Simulation summary

When the lanthanum yttrium niobium oxide LaYNb₂O₈ (No. 5) (+2.25% shear, axes [001] and [010]) is calculated with optB88-vdW (remark: doubtful), the direction-averaged hole mass mh (harmonic mean) is 1.786 m0.

We ran DFT (LDA) on FeAsS (No. 14) (ε_biax = -4.5% in the (100) plane, all other strains zero) (remark: doubtful) and found that its direction-averaged hole mass mh (harmonic mean) is 1.071 m0, its E_strain is 94.61 meV/atom and its direction-averaged in-plane stress σip (positive for tension) is -27.27 GPa.

We ran optB88-vdW on CsRbClI (No. 99) (under biaxial strain of -2.4% in the (001) plane) (remark: doubtful) and found that its direction-averaged hole mass mh (harmonic mean) is 1.162 m0.

When CdZnSi₂Se₆ (No. 146) is calculated with DFT (PBEsol), the direction-averaged hole mass mh (harmonic mean) is 0.851 m0.

We ran DFT (LDA) on the magnesium zinc sulfide MgZn₂S₃ (No. 31) (lattice parameters set to MgCd₂S₃ values) and found that its direction-averaged hole mass mh (harmonic mean) is 0.426 m0.

When BeIn₂P₂S (No. 187) (lattice parameters set to BeLu₂P₂S values) is calculated with DFT (r2SCAN) (remark: doubtful: the gap is so narrow that the bands may be inverted), the direction-averaged hole mass mh (harmonic mean) is 0.381 m0.

When α-GaPO4 (P3121) (-1.5% uniaxial strain along [11-20], other dimensions held) is calculated with DFT (PBE) (remark: doubtful), the direction-averaged hole mass mh (harmonic mean) is 7.321 m0.

When Rb2KInF6 (Fm-3m) (+3.6% biaxial strain in the (001) plane) is calculated with DFT (PBE) (remark: doubtful), the direction-averaged hole mass mh (harmonic mean) is 2.411 m0.